Calculated properties

InGaZnO4 in a low-density amorphous state at 4.75 g/cm³, O atom (bonded to 1 In, 1 Ga and 1 Zn at 1.87 to 2.10 Å), undefected host, quenched structure no. 7 by LAK on r2SCAN geometries (remark: such values missed their lab check; a learned potential made the glass) → ¹⁷O NMR quadrupolar coupling parameter C_Q 4.60 MHz
gas-phase dissociative ionization e⁻ + HfCpMe2 → HfMe2 + Cp⁺ + 2 e⁻ by ωB97M-V//ωB97X-D3(BJ) (remark: not checked against measurements; the spin-orbit correction may lower a closed shell slightly too much) → thermochemical reaction threshold ΔE(0 K) 12.75 eV
an O vacancy in a stack of monoclinic HfO2(010) between W(110) electrodes, 9.7 Å from the electrode's outer plane at interface 1, in the monoclinic HfO2, at a site bonded to 3 Hf, 9.4×10¹³ per cm² by DFT-HSE06 (remark: one site in one model) → defect charge state with EF aligned to the electrode Fermi level 1 e, number of electrons transferred from the defect to the electrode (Bader) 0.27, shortest distance between Hf atoms across the vacancy 3.44 angstrom
an O vacancy in amorphous In-Ga-Zn oxide (In:Ga:Zn = 1:1:2), 162-atom sample no. 1 by DFT-r2SCAN (remark: a learned potential made the glass; not checked against measurements) → site-averaged energy over all O sites above the lowest-energy form found, q = +2, locally relaxed 1.72 eV, standard deviation of the energy among all O sites at charge state +2 after local relaxation only 0.68 eV
Ta(CH3O)3(ads) → Ta(CH3O)2(ads) + CH3O(ads) on ε-TaN(10-11) (N termination) by RPBE//rev-vdW-DF2 → reaction barrier measured from the adsorbed reactant 0.44 eV
amorphous In-Ga-Zn-O (In:Ga:Zn = 3:1:1), O atom (neighbours Ga at 1.84 Å (which has 5 O), In at 2.08 Å (6 O), In at 2.14 Å (6 O)), defect-free, melt-quenched sample 1, broadened by 1 eV, energy scale aligned to the experimental peak of ZnO by r2SCAN with half a core hole (remark: not checked against measurements; a learned potential made the glass) → O K-edge peak absorption cross section (single peak) 1.14 Mb
monoclinic Hf1 O4 Zr1 in Pc, Ga-vacancy pair (Ga_Hf–V_O), ordered alloy, ground-state structure in each charge state by DFT-HSE06 (remark: not checked against measurements) → ε(+1/+2) − Ev 0.52 eV, ∂(ε(+2/+1) − E_VBM)/∂P -4 meV/GPa, pressure coefficient of EC − ε(+2/+1) 15 meV/GPa
gaseous 4-MeOC6H4NH2⁻, doublet, in loosely held pieces, anion of: 4-methoxyaniline by ωB97X-D3(BJ) (remark: the ion is at best metastable) → charge on the O atom from Hirshfeld population analysis (HPA) -0.41 e, Hirshfeld spin on O 0.00